Calculated properties

Compound & System & Theory & Remark & Result \\
\hline
sphalerite-type CdTe & Os substitutional on Cd, total magnetic moment 0 μB for q = +2 and 1 μB for q = +1 & DD-r2SCAN & - & generalised configuration coordinate offset ΔQ between the +2 and +1 charge states 5.33 amu^½ Å; largest shift in atomic position between the relaxed +2 and +1 charge states 0.18 Å \\
Ru(cymene)(chd) adsorbed on Ru(10-15) precovered with 5.9 CO per nm² & 1.69 nm² cell, chd: 1,3-cyclohexadiene, cymene: p-cymene & rev-vdW-DF2 & an adsorbate's ring lies on the surface, and has nearly left its metal & Bader charge on the adsorbate (net) -0.17 e; adsorption-induced work function change -1.64 eV; highest harmonic vibrational frequency of the adsorbate 3096 cm-1 \\
(110) face of bare molybdenum & ordered monolayer of C6H6O (R-OH → RO* + ½ H2, R = phenyl), molecules packed at 4.77 per nm², 2 to a cell & r2SCAN+rVV10 on rev-vdW-DF2 geometries & not checked against measurements & ΔE_rxn per molecule (vs uncoated surface + gas, negative if favourable) -2.10 eV; bare-substrate work function 4.76 eV \\
InGaZnO4 in a low-density amorphous state at 4.75 g/cm³ & O atom (bonded to 1 In, 2 Ga and 1 Zn; 2.88 Å from the defect) at an O vacancy with one H 4.1 Å away (charge +1; as H on metal; the missing O was bonded to 2 Ga and 1 Zn; the metals nearest to the vacant site are Zn at 2.0 Å, Ga at 2.5 Å, Ga at 3.3 Å, In at 3.6 Å and In at 3.7 Å) & DFT (r2SCAN) & such values missed their lab check; a learned potential made the glass; includes a lasting rearrangement of the glass & ¹⁷O C_Q 1.15 MHz; EFG asymmetry parameter η 0.16 \\
vitreous LaAlO3 & reaction Al-O + NH3 → Al-NH2 + H-O of one molecule with one Al-O bond, at one 1.78 Å bond chosen for a low-energy saddle point, where the Al under attack has 4 O neighbours and the leaving O has 2 Al and 2 La, its other bonds lying at 99°, 109° and 136° to this one & r2SCAN+rVV10 & a learned potential made the glass; other bonds change too; includes a lasting rearrangement of the glass & zero-point energy correction to the pre-reaction complex energy (relative to the free gas and the empty glass) 0.13 eV; change in zero-point energy from the isolated gas molecule and empty glass to the transition state -0.02 eV; zero-point energy correction to the reaction energy (relative to the free gas and the empty glass) 0.08 eV \\
F-43m AlAs with [S_As] = 1.4×10²¹ cm⁻³ (6.25% of As sites) & periodic dopants in charge state q = 0, undoped lattice parameters from r2SCAN, w/o SOC & TASK on r2SCAN geometries & not checked against measurements & root-mean-square matrix element for electron scattering by dopants, multiplied by the cell volume, at wavevector transfer 1.11 Å⁻¹ and 0.00 eV from the band edge 34 eV Å³ \\
thermal ALD of Ir on Ir(211) from Ir(EtCp)(cod), then O2 & doses: 10 Pa for 2 s then 100 Pa for 10 s, with 5 s purges, cod: 1,5-cyclooctadiene & a mean-field microkinetic model on r2SCAN+rVV10//rev-vdW-DF2 (worse than guessing on published processes) & this model missed its lab check; every site acts as a step edge in the model; the precursor already loosens a ligand as it lands; the model has no sink for the precursor's carbon, so any that stays limits growth; crowding rests on a rough rule; near this end, the cycles swing, perhaps falsely, and their mean is taken & minimum temperature of the ALD window, scanned from 50 to 400 °C 350 °C \\
(001) surface of monoclinic HfO2, hydroxylated with 7.6 bridging OH per nm² & reaction O-H* + O-AlMe(OiPr)* → (O)2Al(OiPr)* + CH4 (later ligand exchange; following O-H* + AlMe2(OiPr) → O-AlMe(OiPr)* + CH4; the grafted Al is bonded to two O and one OH of the surface), A_cell = 1.06 nm² & r2SCAN+rVV10 & - & calculated electronic gap of the thin slab model with its surface states prior to the reaction step 4.25 eV; calculated thin-slab Eg at the TS including surface states 4.76 eV; calculated band gap of the thin slab after the reaction step (surface states included, any gas-phase product removed) 4.76 eV \\
rutile (TiO2) & Pd substitutional on Ti, charge +1, spin 1/2, about C1 symmetry, nucleus: Pd with 6 O at 1.94 to 1.98 Å, part of the defect, 1.94 Å from the atom with the most spin & PBEsol on HSE06 geometries & transition-metal guests' couplings missed their lab check; a lower, rearranged state exists; the orbital term is left out, and may be large & Pd-105 anisotropic hf coupling b (A_parallel = a_iso + 2b) 8.74 MHz \\
reaction Rh(EtCp)(cod)* → Rh(cyclo[C(CHCH3)CHCHCHCH])(cod)* + H* on Rh(211) & cod: 1,5-cyclooctadiene & harmonic transition-state theory on optB88-vdW//rev-vdW-DF2 & the same calculation in rev-vdW-DF2 missed its lab check on barriers & log10 of the reactive sticking coefficient at 300 °C 0.0 \\
β-Si3N4(0001) with NH2 and NH coverages of 6.0 and 6.0 nm⁻² & band of the antisymmetric N-H stretch of weakly hydrogen-bonded NH2 bonded to Si (5 modes per cell) at the reacting site before the step N-MoF5* + N2H4 → N-MoF4(NHNH2)* + HF (earlier: MoF6 binds at N-H and loses F as HF; one surface proton had also moved), 1.5 nm² per periodic cell & DFT (PBEsol) & not checked against measurements; rough, from few k-points & sum of the two in-plane components of the infrared intensity per cell 480 km/mol \\
clean (110) surface of tungsten & O atom (bonded to C, and to W of the surface; one of 2 alike) of intact adsorbed tricarbonyl(1,3-cyclohexadiene)ruthenium, coverage = 0.88/nm2 & PBEsol ΔSCF on r2SCAN+rVV10 geometries & its lab check passed, but had no case like this; partly dissociated, with a bond stretched by over 18% & O 1s binding energy (referenced to the Fermi level, calibrated to one measured line) 530.95 eV \\